- SiO2(101) (α-cristobalite, 4.9 single silanols/nm²), band of the Si-O stretch of OH bonded to Si (mixed with the bend of OH bonded to Si; the lower in wavenumber of 2 such; 2 modes per cell) at the reacting site after the step O-SiH2I* + H2O → O-SiH2(OH)* + HI (earlier: SiH2I2 binds at O-H and loses I as HI), cell area 1.6 nm²: GGA-PBEsol (remark: not checked against measurements; the product may have lower forms) out-of-plane IR intensity per cell 70 km/mol